First-principles data

1. lutetium niobate (LuNbO<sub>4</sub>) (space group P2<sub>1</sub>): PBE (remark: doubtful) directionally averaged hole effective mass (harmonic mean) 2.239 m₀